Q: What does r2SCAN+rVV10 give for rhombohedral CaSn3Cl8 (space group R-3m, No. 166)?
A: The computed energy band gap is 2.8 eV.

Q: What does r²SCAN give for LiPt (space group P-6m2)?
A: The Li–Pt nearest-neighbor distance is 2.62 Å.

Q: What does r²SCAN give for monoclinic La3Mg7Pd4 (space group C2/m, No. 12)?
A: The volume per atom is 23 Å³ per atom.

Task: estimate the r²SCAN result for hexagonal Zr3IrGa5 (space group P-62m, No. 189).
Answer: intensity reflection coefficient at 450 nm 50 %, intensity reflection coefficient at 550 nm 52 %, intensity reflection coefficient at 633 nm 52 % and intensity reflection coefficient at 650 nm 52 %